Computed values

compound, space group, system, method, remark, result
hexagonal CsS2Sc, P6_3/mmc, -, vdW-DF3-opt2, without LO-TO splitting, highest zone-center phonon 358 cm-1
tetragonal AsBaMn2Sb, I4mm, -, PBEsol+DMFT, not the ground state, largest lasting moment of a d shell in the paramagnet 2.926 μB; largest instantaneous moment of a d shell 3.237 μB
tetragonal AgBaC2, P4/mmm, -, WC, without LO-TO splitting, highest zone-center phonon 576 cm-1
monoclinic CoTa5, C2/m, -, PET-OMat-S (machine-learned potential), -, volume 17.0 Å³/atom
Ga2Al5P4As3, R3m, -, PET-OMat-S (machine-learned potential), -, shear modulus (Hill average) 43.29 GPa; Young's modulus (Hill average) 108.4 GPa; elastic constant C11 138.4 GPa; elastic constant C12 44.84 GPa; elastic constant C13 35.29 GPa; elastic constant C33 148.8 GPa
orthorhombic In2Mg, Cmmm, -, HSE06, -, density of states within about 0.2 eV of the Fermi level 0.363 states/eV per atom
Sn3GeO4, Pm, -, SOGGA, doubtful: it includes the strain energy of another functional's geometry, formation energy -1.21 eV/atom
orthorhombic MoN3Sc, Ama2, (100) plane strained biaxially by +4.5%, HSE06, without LO-TO splitting, highest zone-center phonon 937 cm-1
tetragonal AuCoSn4, P4/mmm, -, PBEsol+DMFT, -, largest lasting moment of a d shell in the paramagnet 0.152 μB; largest instantaneous moment of a d shell 1.363 μB; mass enhancement of the quasiparticles 1.197
orthorhombic Al4Ga3InLa2, Amm2, -, PBEsol, -, volume 20.8 Å³/atom
orthorhombic AlGaP2, Pmm2, -, PET-OMAD-S (machine-learned potential), -, shear modulus (Hill average) 43.53 GPa; Young's modulus (Hill average) 110.6 GPa; Poisson's ratio (Hill average) 0.271; Vickers hardness (empirical estimate) 6.573 GPa; longitudinal speed of sound in a polycrystal 6.533 km/s; transverse speed of sound in a polycrystal 3.662 km/s
cubic AlCoIrTi, F-43m, -, HSE06, -, bulk modulus 200 GPa
orthorhombic CGe2SiSn4, Amm2, -, HSE06, -, volume 24.9 Å³/atom
monoclinic S3Zr, P2_1/m, (001) plane strained biaxially by -1.2%, PET-OMat-S+D3(BJ) (machine-learned potential), -, "energy relative to the unstrained cell 2.575 meV/atom; mean in-plane stress, positive in tension -1.732 GPa"
NaSnCl3, Cmc21, -, r²SCAN+rVV10, -, electron effective mass 0.75 m_e
tetragonal Al2Cu2Hf2NiRh, P-4m2, -, PET-OMat-S (machine-learned potential), -, volume 14.9 Å³/atom